{"compound": "hydrogen-terminated silicon (111) surface (one H per topmost atom) after uptake of 5.2 HCl per square nanometer", "system": "recoil ejection of H from the surface, momentum imparted along the outward normal to H lying 2.27 Å below the uppermost atom and held to the surface by 1 H-Si bond, 1.15 nm² surface cell at 0 K", "method": "r2SCAN", "H–Si bond length to the surface before the recoil [angstrom]": 1.48, "atoms-in-molecules (AIM) charge on the kicked H before the impulse [e]": -0.60}